DFT results

Compound & Space group & Case & Method & Result \\
\hline
Zn₃HgBeTe₅ & Imm2 & - & MACE-MPA-0 (machine-learned potential) & average volume per atom 30 A^3/atom \\
Cl$_{6}$GeNa$_{2}$Pb & R3, no. 146 & - & vdW-DF3-opt2 & direction-averaged hole mass m$_{h}$ (harmonic mean) 0.753 m_0 \\
Al$_{2}$Co$_{2}$Ti & I4/mmm, no. 139 & neutral Al$_\text{Co}$, 25-atom cell & DFT-r2SCAN & average outward movement of the atoms coordinating the defect site 0.036 Å; maximum change in position of a host atom 0.076 Å \\
Sc3Te2S2 & C2/m & - & DFT-HSE06 & electronic density of states near the Fermi level (within about 0.2 eV) 0.249 states/eV per atom \\